formula, case, functional, d_min(W-W) in the cluster [Å], distance to the nearest surface O atom [Å], cluster charge by Bader (QTAIM) partitioning [e], net spin magnetization of the cluster by Hirshfeld partitioning [μB], cluster adhesion energy referenced to the unrelaxed gas-phase cluster in its supported shape (positive means bound) [eV]
adsorbed W cluster of 4 atoms on alpha-cristobalite SiO2 (101) having 4.9 Si-H sites per nm², lowest heaped or upright form, r2SCAN+rVV10, 2.27, 2.33, 0.21, 0.1, 1.35